DFT results

compound  space group  case  method  remark  DOS near EF (about ±0.4 eV) [states/eV per atom]
Ca2Cu6P5  I4/mmm, #139  -  DFT (r2SCAN)  -  0.188
Hf2Mo2CN  Cmmm  P substituting for N, 1 in 4  DFT-LDA  -  0.624
WSiC2  P63mc, #186  In_{Si} center, 1 in 8  r2SCAN+D3(BJ)-ATM+SOC  -  0.343
GeScInSe4  I-4m2, #119  -  DFT (PBE)  -  0.223
ScCu2N2Cl  P-6m2  neutral Cl-on-N antisite, 24-atom cell  DFT (r2SCAN)  -  0.669
C15 ZrMo2  Fd-3m  neutral B interstitial, 24-atom cell  rSCAN  -  0.612
InBP2  P3m1  neutral In-on-B antisite, 36-atom cell  r2SCAN+rVV10  -  0.081
TaWSe4  P-6m2, #187  v_{W}^{0} center, 24-atom cell  DFT (PBEsol)  doubtful  0.699